DFT results

With DFT-r2SCAN, we obtain for hexagonal Zr$_{2}$NbB$_{6}$ (zirconium niobium boride) (P6/mmm) a CIE 1976 lightness of 74, an a* of 1, a b* value of -1 and a CIELAB chroma C* of 1.
With DFT-r2SCAN, we obtain for trigonal NpPtPH (P3m1) an average Bader charge of Np of 1.70 e, an average Bader charge of Pt of -0.75 e, an average Bader charge of P of -0.69 e and an average Bader charge of H of -0.26 e.
Calculations on orthorhombic Y-Ag-In compound YAg$_{6}$In$_{6}$ (Immm) with DFT-r2SCAN yield a calculated bandgap of 0.00 eV.
Calculations on monoclinic Sr-La-Pt compound SrLaPt$_{2}$ (P2$_{1}$/m) with DFT-r2SCAN yield a Sr-4d N(E$_{F}$) per eV per Sr atom of 0.43, a La-5d N(E$_{F}$) per eV per La atom of 0.67, a La-4f N(E$_{F}$) per eV per La atom of 0.056 and a Pt-5d N(E$_{F}$) per eV per Pt atom of 0.11.
With r²SCAN+rVV10, we obtain for triclinic C$_{28}$H$_{28}$Cl$_{2}$Sn$_{2}$ (P$\bar{1}$) a C$_{45}$ of -2.0 GPa, a C$_{46}$ of -2.3 GPa and a C$_{56}$ of -1.3 GPa.
Calculations on orthorhombic LiY$_{4}$AgO$_{8}$ (lithium yttrium silver oxide) (Cmmm) with DFT-r2SCAN yield an energy offset between the first and second valence bands of 0.00 eV.
Calculations on tetragonal Sr-Sc-Pt-Al compound SrScPt$_{2}$Al (I$\bar{4}$m2) with DFT-r2SCAN yield a spectral reflectance R(λ) at 450 nm of 39 %, a spectral reflectance R(λ) at 550 nm of 44 %, a spectral reflectance R(λ) at 633 nm of 46 % and a spectral reflectance R(λ) at 650 nm of 48 %.
Calculations on tetragonal Ti-Ni-Sn compound TiNi$_{12}$Sn$_{3}$ (P4/mmm) with DFT-r2SCAN yield a spectral width of the hyperbolic regime of 0.00 eV and an average interband contribution to Im(ε) in the 800–2500 nm range of 63.
With DFT-r2SCAN, we obtain for rhombohedral Ti$_{3}$W(PO$_{4}$)$_{6}$ (R3) a ΔE$_{f}$ of -2.65 eV/atom.
With DFT-r2SCAN, we obtain for Ag2CdGaF8 (P2/m) an electron occupation of the 4d subshell per silver atom of 9.6, a normalized first moment of the occupied Ag 4d projected density of states about the VBM of -1.71 eV, an electron occupation of the 4d subshell per cadmium atom of 10, a normalized first moment of the occupied Cd 4d projected density of states about the VBM of -6.69 eV, an electron occupation of the 4s subshell per gallium atom of 0.4 and a normalized first moment of the occupied Ga 4s projected density of states about the VBM of -7.11 eV.
Calculations on orthorhombic Sr-Ir-Zn compound Sr$_{3}$Ir$_{3}$Zn (Cmcm) with DFT-r2SCAN yield a total spin moment (SOC included) of 0.00 μB per formula unit.
With r²SCAN+rVV10, we obtain for monoclinic C$_{5}$H$_{9}$Cl$_{4}$FeN$_{2}$ (P2$_{1}$) an electron occupation of the 2p subshell per carbon atom of 2.9, a normalized first moment of the occupied C 2p projected density of states about the VBM of -4.79 eV, an electron occupation of the 3p subshell per chlorine atom of 5.5 and a normalized first moment of the occupied Cl 3p projected density of states about the VBM of -1.57 eV.
With DFT-HSE06, we obtain for tetragonal Ba$_{3}$GeO$_{5}$ (I4/mcm) a calculated min. direct gap of 4.55 eV and a calculated electronic band gap E$_{g}$ with SOC included of 4.53 eV.
Calculations on monoclinic Ac$_{2}$HgPuO$_{8}$ (actinium mercury plutonium oxide) (P2/m) with DFT-r2SCAN yield a spacing between the uppermost valence band and the next one of like spin of 0.00 eV.
Calculations on rhombohedral Cu$_{2}$Cr$_{3}$SbS$_{8}$ (R$\bar{3}$m) with DFT-r2SCAN yield a K/μ of 1.92, a compressional wave velocity of 6.00 km s⁻¹, a transverse elastic wave velocity v$_{t}$ of 3.33 km s⁻¹, a Debye sound velocity v$_{D}$ of 3.71 km s⁻¹, a Debye temperature θ$_{D}$ of 422 K and a glass limit of κ$_{lat}$ of 1.0 W m-1 K-1.
Calculations on orthorhombic Zn-Ga-Al compound ZnGaAl (Amm2) with DFT-r2SCAN yield a (ρλ)_max (worst transport axis) of 8.80 ×10⁻¹⁶ Ω m².
With DFT-r2SCAN, we obtain for monoclinic FrRhF$_{4}$ (francium rhodium fluoride) (C2/c) an average Bader volume of Fr of 34.7 Å³, an average Bader volume of Rh of 12.3 Å³ and an average Bader volume of F of 13.8 Å³.
Calculations on Cu5ZnGe (Cmmm) with DFT-r2SCAN yield an interband ε$_{2}$ at 0.5 eV of 73, an interband ε$_{2}$ at 0.75 eV of 60, an interband ε$_{2}$ at 1 eV of 44, an interband ε$_{2}$ at 1.25 eV of 25, an interband ε$_{2}$ at 1.5 eV of 19 and an interband ε$_{2}$ at 2 eV of 9.8.
With DFT-r2SCAN, we obtain for cubic RhInSb (rhodium indium antimonide) (F$\bar{4}$3m) an atomic volume of 21.3 Å^3/atom.
With DFT-r2SCAN, we obtain for the lithium thallium copper chloride Li2TlCuCl4 (Cmcm) a ΔE$_{f}$ of -1.44 eV/atom.
Calculations on orthorhombic Y$_{2}$OsB$_{6}$ (yttrium osmium boride) (Pbam) with DFT-r2SCAN yield an electron occupation of the 4d subshell per yttrium atom of 2.0, an occupied Y 4d band center relative to the Fermi level of -4.16 eV, an electron occupation of the 5d subshell per osmium atom of 6.7, an occupied Os 5d band center relative to the Fermi level of -3.64 eV, an electron occupation of the 2p subshell per boron atom of 2.5 and an occupied B 2p band center relative to the Fermi level of -4.59 eV.
With DFT-r2SCAN, we obtain for KBaAmWO6 (F-43m) an atomic volume of 15.2 Å^3/atom.
Calculations on hexagonal Hf-In compound Hf$_{5}$In (P$\bar{6}$2m) with DFT-r2SCAN yield a bulk modulus of 111 GPa.
Calculations on monoclinic FrMnTe$_{2}$ (francium manganese telluride) (C2/c) with DFT-HSE06 yield a calculated bandgap of 0.00 eV.
With DFT-r2SCAN, we obtain for Ba2AuZn4Ga3 (P-4m2) an unscreened free-carrier plasma energy ħω_p of 4.41 eV, a minimum unscreened ħω_p over polarizations of 3.31 eV, a lowest plasmon frequency of 10.86 eV, a plasmonic quality factor −ε$_{1}$/ε$_{2}$ at 633 nm of 0.38, a solar absorptance of an opaque sample of 36 % and a daylight transmittance of a 10 nm film of 26 %.
With r²SCAN+rVV10, we obtain for triclinic C$_{5}$H$_{10}$N$_{7}$NaO$_{2}$ (P$\bar{1}$) a rigidity modulus of 9.7 GPa, a Young's modulus E of 25.4 GPa, a Poisson ratio (ν) of 0.31, a ρ of 1.63 g/cm3, a bulk modulus under hydrostatic loading of 19.5 GPa and a universal anisotropy index A^U of 2.1.
Calculations on monoclinic La$_{4}$PN$_{2}$Te$_{2}$ (C2/m) with r²SCAN+rVV10 yield a V$_{zz}$(P) of 10.8 ×10²¹ V/m², an asymmetry parameter η of the P EFG tensor of 0.16, a V$_{zz}$(N) of -1.26 ×10²¹ V/m², an asymmetry parameter η of the N EFG tensor of 0.96, a magnitude of e²qQ/h at the N site of 0.621 MHz and a highest-frequency N NQR line of 0.614 MHz.
With r²SCAN shifted to the HSE06 gap, we obtain for monoclinic Ac$_{2}$AuP$_{2}$O (C2/m) a calculated excess of the optical onset over the energy gap of 0.56 eV, a direct absorption edge (α = 10 μm⁻¹) of 1.77 eV, an optical absorption coefficient for vertical transitions at a wavelength of 589 nm of 21 per μm and a maximum theoretical PV efficiency for a 0.5-micrometer-thick absorber (direct absorption only) of 6.1 %.
With DFT-r2SCAN, we obtain for Rh2CuSi (P4/mmm) an electron occupation of the 4d subshell per rhodium atom of 8.5, an occupied Rh 4d band center relative to the Fermi level of -3.05 eV, an electron occupation of the 3d subshell per copper atom of 9.7, an occupied Cu 3d band center relative to the Fermi level of -2.24 eV, an electron occupation of the 3p subshell per silicon atom of 2.6 and an occupied Si 3p band center relative to the Fermi level of -5.23 eV.
Calculations on Th3P4-type La$_{3}$Te$_{4}$ with DFT-HSE06 yield a calculated bandgap of 0.00 eV.
With r²SCAN+U+rVV10, we obtain for monoclinic RbMnPdCl$_{6}$ (rubidium manganese palladium chloride) (Cm) a hull distance of 35 meV atom⁻¹ and a ρ of 3.45 g/cm3.
With DFT-r2SCAN, we obtain for Ni3Te4 (C2/m) an average Bader charge of Ni of 0.11 e and an average Bader charge of Te of -0.08 e.